zinc-blende boron phosphide in F-43m, Pb_B by r2SCAN with HSE06 band edges (remark: not converged with the cell's size; spin-orbit coupling matters here, and is left out; may be too deep; only probably shallow; this method missed its lab check) -> transition level above valence band (+1/0) 1.84 eV, transition level below conduction band (+1/0) 0.12 eV
β-gallium oxide, Na_Ga, at the Ga site with 6 O neighbors (average distance 2.00 Å), spin moment 1 μB in the -1 charge state and 0 μB in the -2 charge state by DFT-HSE06 -> transition level above valence band (-1/-2) 1.42 eV, transition level below conduction band (-1/-2) 2.79 eV
monoclinic InAl7N8 in Cm, Pd_i, ordered alloy by DFT-HSE06 (remark: a lower state may be missing; less sure for a partly filled d or f shell; the host's gap may be too narrow; this method missed its lab check) -> transition level above valence band (+2/+1) 1.08 eV, transition level below conduction band (+2/+1) 3.46 eV, transition level above valence band (+1/0) 1.55 eV, transition level below conduction band (+1/0) 2.99 eV
gallium phosphide, Cl_P, total magnetic moment 0 μB for q = +2 and 1 μB for q = +1 by HISS (remark: one charge is never the lowest (negative U); this method missed its lab check) -> transition level above valence band (+2/+1) 1.92 eV, transition level below conduction band (+2/+1) 0.62 eV
gallium nitride, Vac_Ga–Mg_Ga, total magnetic moment 3 μB for q = -1 and 2 μB for q = -2 by HISS (remark: the spin is unsure; the pair isn't bound at some charges; this method missed its lab check) -> transition level above valence band (-1/-2) 2.10 eV, transition level below conduction band (-1/-2) 1.96 eV
rhombohedral LaAlO3 in R-3c, N on O's site next to a vacancy of La, in its lowest form at each charge by DFT-HSE06 (remark: its two charges lie on unlike sites or axes; not checked against measurements) -> transition level above valence band (+2/+1) 1.40 eV
orthorhombic MgZnO2 in Pmc2_1, Mo_i, ordered alloy by DFT-HSE06 (remark: a lower state may be missing; the guest may have taken a host atom's site; less sure for a partly filled d or f shell; a charge may not be stable; the host's gap may be too narrow; this method missed its lab check) -> transition level above valence band (+4/+3) 1.92 eV, transition level below conduction band (+4/+3) 1.94 eV
wurtzite BeO in P63mc, vacancy of O, net spin 0 μB at charge -2 and 1 μB at charge -3 by DD-r2SCAN (remark: one charge is never the lowest (negative U)) -> transition level above valence band (-2/-3) 10.07 eV, transition level below conduction band (-2/-3) 1.64 eV